First-principles data

* Pd6CuGa (space group P4/mmm), neutral N interstitial, 32-atom cell: DFT (r2SCAN) largest shift of a host atom 0.270 Å
* Al$_2$Rh$_3$Fe (space group No. 123): DFT (PBEsol) density of states within about 0.2 eV of the Fermi level 0.507 states/eV per atom, spin polarisation near the Fermi level -65.44 %, shear modulus (Hill average) 101.5 GPa, Young's modulus (Hill average) 263.1 GPa, elastic constant C11 311.7 GPa, elastic constant C12 158.2 GPa
* MnSrGe (space group No. 129), (100) surface plane, 6.0 Å film: HSE12 calculated band gap 0.00 eV
* Bi$_4$Mg$_2$SrBa (space group No. 107): DFT (r2SCAN) formation energy -0.76 eV per atom
* Ag$_5$Pd$_6$Mg (space group No. 12), neutral Ag vacancy (site 1 of 3), 36-atom cell, from the pure elements: PET-MAD-S 1.6 (machine-learned potential) formation energy 1.48 eV
* SiSnBi (space group No. 8): DFT (r2SCAN) volume 26.6 Å³ per atom
* TiHfS$_2$Se$_2$ (space group No. 10), two-dimensional (2D) nanosheet, 2 layers: r2SCAN+D3(BJ) ionization potential 5.79 eV
* C2NH8Br (space group P21/m): MVS calculated widest gap near the Fermi level 6.043 eV, calculated gap between filled and empty levels 6.043 eV
* InNiRuZr (space group No. 216): BEEF-vdW density of states within about 0.2 eV of the Fermi level 0.752 states/eV per atom, mean Fermi velocity 3.593 10⁵ m/s
* Ir8Rh2Co (space group C2/m): PET-OMat-S (machine-learned potential) volume 14.1 Å³ per atom
* TlInB2O6 (space group R-3): DFT (r2SCAN) formation energy -2.02 eV per atom
* SrB$_2$MnO$_6$ (space group No. 148): PBEsol+SOC largest spin moment on one atom 2.741 μB, largest orbital moment on one atom, in size 0.021 μB
* Al$_2$PAs, slab cut parallel to the (110) plane, about 8 Å thick: HISS+SOC ionization potential 6.36 eV
* CoFe$_7$ (space group No. 139): DFT (PBEsol) lowest optical phonon at the zone centre (negative if imaginary) 210.0 cm⁻¹
* Pt3Ni, (100) film, about 8 Å thick: DFT (r2SCAN) net magnetic moment 0.49 μB per atom
* Ni$_2$La$_2$Ca (space group No. 65), (100) surface plane, 4.1 Å film: HISS calculated band gap 0.00 eV
* Zn$_4$HgS$_3$Se$_2$ (space group No. 44), (100) surface plane, 7.9 Å film: HISS calculated smallest direct gap 2.877 eV
* rock-salt hafnium nitride (space group No. 225): DFT (r2SCAN) density of states within about 0.4 eV of the Fermi level 0.294 states/eV per atom
* Mo$_4$NbTaP$_6$ (space group No. 187), neutral Mo antisite on the Ta site, 48-atom cell: hybrid DFT (HSE06) density of states within about 0.4 eV of the Fermi level 0.360 states/eV per atom
* NiAs-type magnesium telluride (space group No. 194): HISS calculated band gap 1.84 eV [experimental value: MgTe (phase not stated): band gap = 3.6 eV]
* Ir$_2$La$_3$ (space group No. 148), Ba substituting for La (14-fold site), 1 in 18: optB88-vdW (remark: doubtful: it includes the strain energy of another functional's geometry) substitution energy 0.85 eV
* AsSeCl, neutral Cl vacancy in a sheet, 36-atom cell: hybrid DFT (HSE06) calculated widest gap near the Fermi level 0.812 eV, net spin moment of the cell 1 μB, largest spin moment on one atom 0.100 μB
* ZnSnMg$_2$O$_4$ (space group No. 6), Bi substituting for Sn, 1 in 4: DFT (LDA) (remark: doubtful: it includes the strain energy of another functional's geometry) substitution energy 1.55 eV
* TiCoAl4 (space group Amm2), neutral Ti vacancy, 36-atom cell: r2SCAN+rVV10 density of states within about 0.4 eV of the Fermi level 0.498 states/eV per atom
* GaInHf$_6$N (space group No. 156): DFT (r2SCAN) density of states within about 0.4 eV of the Fermi level 0.752 states/eV per atom, energy of mixing from Hf6In2N and Hf6Ga2N in the P-3m1 structure 10.28 meV/atom
* CaCl2-type platinum dioxide, (001) surface plane, 7.9 Å film: DFT (PBEsol) surface energy 2.51 J/m²
* RhLaC$_2$ (space group No. 76), neutral Rh interstitial, 32-atom cell: hybrid DFT (HSE06) calculated gap between filled and empty levels 0.000 eV
* Al$_4$Ni$_3$Ru (space group No. 123), Cu substituting for Ni (next to 8 Al and 6 Ni), 1 in 12: BEEF-vdW density of states within about 0.4 eV of the Fermi level 0.447 states/eV per atom
* Cu$_2$RuO$_5$ (space group No. 12), neutral O vacancy (1-fold site), 32-atom cell: DFT (r2SCAN) density of states within about 0.4 eV of the Fermi level 0.538 states/eV per atom
* ZrTiAs2 (space group P-3m1), (11-20) surface, 5.5 Å film: DFT (LDA) (remark: doubtful: it includes the strain energy of another functional's geometry) surface energy 1.76 J/m²
* FeRuTi$_6$ (space group No. 139), (100) surface plane, 8.5 Å film: DFT (PBEsol) calculated band gap 0.00 eV
* Al$_6$PAs$_3$Sb$_2$ (space group No. 6), neutral As vacancy (site 2 of 3), 24-atom cell, from the pure elements: SCAN (remark: doubtful: it includes the strain energy of another functional's geometry) formation energy 3.88 eV